Ba₃O₇Rh₂ (I4/mmm) | r2SCAN (remark: the magnetic order is undecided) | magnetic moment: 0.00 μB per atom
CoK₂O₄Sn (I4̄) | r2SCAN+U | largest atomic moment: 2.50 μB | magnetisation: 0.27 T | lead of parallel spins over the best other order: 1 meV per magnetic atom
UReB4 (Pbam) | r2SCAN | density: 12.53 g/cm³ | states at Fermi level: 0.41 per eV per atom
LiMn₃O₆ (Pmn2₁) | r2SCAN+U | formation energy: -1.98 eV per atom
orthorhombic K₃S₄Sb | HSE06 | computed band gap: 3.39 eV
TeZn | PBE | formation energy: -0.47 eV per atom; vs experiment: formation enthalpy -120 kJ/mol (zincblende (B3), 298 K)
ordered CaBr₀.₅Cl₁.₅ (I2₁2₁2₁) | r2SCAN+rVV10 | density: 2.81 g/cm³ | energy above competing phases: 57 meV/atom | cohesive energy: 4.26 eV/atom
BaCu2S2 (Pnma) | HSE06 | computed band gap: 2.07 eV; vs experiment: band gap 2.3 eV (α)
BaCs₂I₄ (Imma) | PBE | computed band gap: 3.74 eV
Rb2OsTaO6 (Fm-3m) | r2SCAN | density: 8.36 g/cm³ | cohesive energy: 5.55 eV/atom | states at Fermi level: 0.097 per eV per atom
Fe₂Ge₂Mg (I4/mmm) | PBE | magnetic moment: 0.70 μB per atom
MgHfF6 (P312) | r2SCAN0 | volume: 16.2 Å³ per atom
A-type O₃Pm₂ | r2SCAN | volume: 15.0 Å³ per atom
Mn5F12 (C2/m) | r2SCAN | magnetic moment: 0.00 μB per atom
ScSI (P3m1) | r2SCAN+D4 | density: 4.01 g/cm³ | energy above competing phases: 76 meV/atom
AgSnSr (P6̄m2) | r2SCAN | density: 6.28 g/cm³ | cohesive energy: 3.20 eV/atom | states at Fermi level: 0.26 per eV per atom